Computed values

Crystal & Symmetry & System & Theory & Remark & Result \\
\hline
protolysis of Al(CH$_{3}$CH(CH$_{3}$)O)(CH$_{3}$)$_{2}$ by PH$_{3}$ in the gas phase, giving Al(CH$_{3}$)$_{2}$(PH$_{2}$) and CH$_{3}$CH(CH$_{3}$)OH & - & - & r2SCAN-D4//ωB97X-D3(BJ) & the same calculation in ωB97M-V missed its lab check on activation energies; the saddle lies below the separated products & activation enthalpy at 298 K relative to the separated reactants on the singlet surface 50.6 kJ mol⁻¹ \\
amorphous SiO$_{2}$ surface model (OH coverage = 4.1 nm⁻²) & - & band of the bend of OH bonded to Si (mixed with the motion of the slab's own bonds; the lower in wavenumber of 2 such; one mode per cell) at the reacting site before the step O-H* + SiCl4 → O-SiCl3* + HCl, A$_{cell}$ = 1.5 nm² & r2SCAN+rVV10 & one small patch, and a learned potential made the glass; less sure, as it couples to atoms that were held & relative contribution of the named vibration to the band 70 % \\
Ti$_{2}$AlC & P6$_{3}$/mmc & vacancy-mediated migration of Y, replacing aluminum, with an aluminum-site vacancy as its partner & PBEsol on r2SCAN geometries & not checked against measurements & solute–vacancy binding energy (positive = attractive) -0.02 eV \\
aqueous-phase scission of the aluminum–nitrogen bond in AlCl2(H2O)-NHAl(OH)2(H2O) (a molecular model for AlN) by H3PO4 & - & 3 additional explicit water molecules, 1 M etchant, pathway in which the metal first binds the incoming group & ωB97M-V/SMD//B3LYP-D4 & this method missed its lab check; the metal has fewer neighbors than in many solids, so may react far more easily than its film; the metal may hold too few waters; ωB97M-V's barriers on metals are below measured ones; forms with a further bridge, which can be much lower, were left out & ΔE‡_elec(gas) contribution to ΔG‡ (25 °C) 169.8 kJ mol⁻¹; continuum solvation contribution to the Gibbs energy of activation at 25 °C -97.3 kJ mol⁻¹; zero-point energy contribution to the Gibbs free energy of activation at 25 °C -8.6 kJ mol⁻¹; thermal enthalpy part of the Gibbs energy barrier at 25 °C 1.3 kJ mol⁻¹; −TΔS contribution to ΔG‡ at 25 °C -6.2 kJ mol⁻¹ \\
hydroxylated MgO(111), with 13.1 bridging OH per nm² & - & recoil ejection of Mg from the surface, Mg sitting 2.02 Å below the top atom, 6-fold coordinated to substrate O, one run after a 22.13 eV kick straight out along the normal, lateral cell area 0.91 nm², 0 K & r2SCAN molecular dynamics & - & restoring force on the magnesium atom at t = 33.73 fs 3.15 eV/Å; restoring force on the magnesium atom at t = 40.17 fs 2.77 eV/Å; restoring force on the magnesium atom at t = 48.38 fs 2.01 eV/Å; restoring force on the magnesium atom at t = 55.83 fs 1.46 eV/Å; restoring force on the magnesium atom at t = 66.33 fs 1.06 eV/Å; restoring force on the magnesium atom at t = 75.33 fs 0.68 eV/Å \\
amorphous InGaZnO$_{4}$ generated with a cooling rate of 3 K/ps & - & O atom (bonded to 2 In and 1 Ga; 3.64 Å from the defect) at interstitial H (charge -1; as a hydroxyl; nearest metals Ga at 2.4 Å, Ga at 2.4 Å, Zn at 2.6 Å, Ga at 3.2 Å and Ga at 3.3 Å) & r²SCAN & not checked against measurements; a learned potential made the glass; it may ionize in a larger cell; metals trap two of the electrons, and in HSE06 such forms are almost never as stable as charge +1; without the cell's charged background, about 0.2 eV higher per unit of positive charge; with the core hole its sign may differ & initial-state O 1s binding energy relative to the average for oxygen in the defect-free film -0.21 eV; initial-state contribution to the O 1s binding energy shift, referenced to the same atom with no defect present 0.04 eV \\
SiH$_{2}$CH$_{3}$* dissociation to CH$_{3}$* and SiH$_{2}$* on the mixed Ni/Si termination of NiSi(010) (b < a < c setting) & - & - & RPBE//rev-vdW-DF2 & not checked against measurements; a bond is so stretched that an adsorbate may be little more than its pieces & ΔE$_{r}$ (each adsorbed species calculated separately) -0.36 eV \\
Hf(NH2)F3* → Hf(HF)(NH)F2* on Hf/N-terminated HfN(100) & - & - & RPBE//rev-vdW-DF2 & probably too high; no saddle, and the path may rise further & barrier along the proposed path, relative to the adsorbed reactant 2.93 eV \\
aqueous-phase B–O bond breaking in the B(OH)F-OSi(OH)$_{3}$ borosilicate-glass cluster model by anionic OH⁻ with N(CH$_{3}$)$_{4}$⁺ & - & 3 additional explicit water molecules, 1 M preassociated etchant, associative pathway & B3LYP-D4/C-PCM & this method missed its lab check & free-energy increase ΔG at 25 °C between the two states identified by ωB97M-V as setting the barrier 62.2 kJ mol⁻¹ \\
zinc-blende CdTe & F-43m & Ge on Te's site & HSE06 & - & zero-phonon line for electron capture in charge state 0 0.84 eV \\
reaction Al(CH3)* → Al* + CH3* on Al/Rh-terminated RhAl(110) precovered with 5.9 P per nm² & - & lateral cell area: 1.01 nm² & optB88-vdW//rev-vdW-DF2 & the same calculation in rev-vdW-DF2 missed its lab check on clean surfaces' barriers; the surface itself rearranges; the barrier may be too low, as DFT didn't follow the whole path & energy barrier for the surface reaction from the adsorbed initial state 1.40 eV; reverse activation barrier from the separately adsorbed products 1.23 eV; transition-state destabilization relative to the clean surface, both energies referenced to the gas (positive = less stable) -0.13 eV \\
short-circuited metal-insulator-metal stack (metal: Mo(110), insulator: wurtzite Al$_{0.67}$Sc$_{0.33}$N(0001)) & - & 8 cation planes thick, ordered alloy with zigzag chains of the rarer cation, bcc Mo strained to fit the film, abrupt single-domain model, with Hf in place of all the outermost cations at its top interface & TASK on r2SCAN+rVV10 geometries & not checked against measurements; such voltages were far off in lab checks, mostly with the wrong sign & built-in bias V$_{bi}$ (TE minus BE electron barrier, D = 0) -0.18 V \\
WOCl$_{4}$(ads) → WOCl$_{3}$(ads) + Cl(ads) on WSi$_{2}$(112) (tetragonal, Si termination, O precoverage 12.1 nm⁻²) & - & lateral cell area: 1.24 nm² & harmonic transition-state theory on RPBE//rev-vdW-DF2 & the surface itself rearranges; it may split as it lands; the barrier may be far too high, as the path may not begin at the reactant's lowest pose; the layer rearranges into a higher form than its reference, and a lower one may exist; may include a further rebuilding of the surface; a lower path, on which other bonds change too, may exist & 200 °C forward rate constant, log10(k/s⁻¹) -13.7; 300 °C forward rate constant, log10(k/s⁻¹) -9.3; 400 °C forward rate constant, log10(k/s⁻¹) -6.2 \\
molybdenum monophosphide & P$\bar{6}$m2 & vacancy-mediated migration of K, replacing molybdenum, with a molybdenum-site vacancy as its partner & optB86b-vdW on r2SCAN geometries & not checked against measurements; a structure wasn't relaxed in its final electronic state & solute–vacancy binding energy (positive = attractive) 0.39 eV \\
wurtzite AlN & P63mc & Cr on Al's site, charge 0, spin 3/2, about Cs symmetry, nucleus: Al with 4 N at 1.89 to 1.90 Å, 3.11 Å from the atom with the most spin, mean of 2 alike & DD-PBE0 on HSE06 geometries & the isotropic part lacks core polarization & a$_{iso}$(²⁷Al) 6.10 MHz; b(²⁷Al) = (A$_{∥}$ − A$_{iso}$)/2 0.77 MHz \\
H-terminated Si(111) (one H per surface Si atom) & - & etch step (*Si)2SiBr2 → the surface without it + SiBr2(g) (SiBr2 leaving; once the site has reacted with 1 HBr), 1.15 nm² slab model & rev-vdW-DF2//r2SCAN+rVV10 & not checked against measurements & E(adsorbed products) − E(reactants), before desorption 2.09 eV \\
cubic yttrium sesquioxide & Ia$\bar{3}$ & N-vacancy pair (N$_\text{O}$–Va$_\text{Y}$), charge 0, spin 1, on the Y site with 6 O at a mean 2.28 Å, about C1 symmetry, nucleus: O with 1 N at 1.26 Å and 2 Y at 2.61 to 2.63 Å, 1.26 Å from the atom with the most spin & r2SCAN on HSE06 geometries & - & ¹⁷O quadrupole coupling constant -8.06 MHz; ∫(ρ↑ − ρ↓) dV over the atom's Voronoi cell 0.549 electrons \\
wolfram & Im$\bar{3}$m & Os substitutional (Os$_\text{W}$) & r²SCAN & not checked against measurements & heat of solution of Os from bulk osmium 0.76 eV \\
β-Ga$_{2}$O$_{3}$, clean (010) surface & - & ordered monolayer of the carboxylic acid C11H5F17O2 (R-COOH → RCOO* + H*, R = 1H,1H,2H,2H-perfluorodecyl, H* on a surface anion), 1.46 × 10¹⁴ molecules/cm², 1 per cell & rev-vdW-DF2 & this kind of calculation missed its lab check; such changes were mostly too negative & vacuum level shift ΔE$_{vac}$ on coating, excluding band bending -0.68 eV \\
amorphous gallium zinc oxide with an atomic Ga:Zn ratio of 1:5 & - & Zn atom (bonded to 4 O; 3.63 Å from the defect) at an O vacancy holding one H (charge -1; as H on metal; the missing O was bonded to 2 Ga and 1 Zn; nearest metals Ga at 1.4 Å, Ga at 1.6 Å, Zn at 1.7 Å, Zn at 3.2 Å and Zn at 3.3 Å) & HSE06 on r2SCAN geometries & such values missed their lab check; a learned potential made the glass; it may ionize in a larger cell; metals trap two of the electrons, and in HSE06 such forms are almost never as stable as charge +1 & ⁶⁷Zn quadrupolar coupling constant C_Q 24.2 MHz \\
transfer of one hydrogen atom from N$_{2}$H$_{4}$* to the surface, leaving NH$_{2}$NH*, on Rh(111) initially covered with 1.9 EtCp groups/nm² & - & lateral cell area: 1.57 nm² & harmonic transition-state theory on optB88-vdW//rev-vdW-DF2 & the same calculation in rev-vdW-DF2 missed its lab check on clean surfaces' barriers & 200 °C forward rate constant, log10(k/s⁻¹) 4.7; 300 °C forward rate constant, log10(k/s⁻¹) 6.0; 400 °C forward rate constant, log10(k/s⁻¹) 6.9; log10 of the reverse reaction rate per site in s⁻¹ at unit coverages and 300 °C 4.6 \\
aqueous cleavage of the Si-C bond of Si(OH)2-CH2 in the ring Si(OH)2CH2(SiH2CH2) (a cluster model of SiC or SiCO) by F⁻ & - & associative attack at 1 molar etchant, with 3 more water molecules included explicitly & ωB97M-V/SMD//B3LYP-D4 & this method missed its lab check & E$_{elec}$(RC) rel. to isolated reactants -57.7 kJ mol⁻¹; electronic energy change from the separated reactants to the first transition state (forming the Si-F bond) -23.5 kJ mol⁻¹; electronic energy ΔE of the addition intermediate referenced to the free reactants -40.1 kJ mol⁻¹; electronic energy of TS2 (Si-C bond cleavage and H transfer) relative to the separated reactants -9.3 kJ mol⁻¹; E$_{el}$(product complex) − E$_{el}$(separated reactants) -203.4 kJ mol⁻¹ \\
clean (10$\bar{1}$0) surface of AlN & - & neutral Sn atom on Al's site, lateral cell area of 1.23 nm² & r2SCAN+rVV10 & the reference's carrier lies at the surface, so it depends on that one's depth & average Sn-host bond distance d$_{avg}$ (surface atomic layer) 2.10 Å; mean Sn–host bond length d$_{avg}$ at a site in the second atomic layer 2.05 Å; average tin–host bond length (tin in the third atomic layer) 2.05 Å; average Sn–host bond length in the fourth layer 2.03 Å; mean distance from tin in the sixth atomic layer to its bonded host neighbours 2.03 Å \\
amorphous In-Ga oxide (In:Ga = 2:1) & - & In atom (bonded to 4 O; 3.56 Å from the defect) at an O vacancy with one H 2.6 Å away (charge -1; as H on metal; the missing O was bonded to 3 In and 1 Ga; the metals nearest to the vacant site are In at 1.7 Å, Ga at 2.2 Å, In at 2.2 Å, Ga at 2.5 Å and Ga at 3.5 Å) & LAK on r2SCAN geometries & such values missed their lab check, which had only other elements; a learned potential made the glass; metals trap two of the electrons, and in HSE06 such forms are almost never as stable as charge +1 & QCC C_Q for In-115 92 MHz \\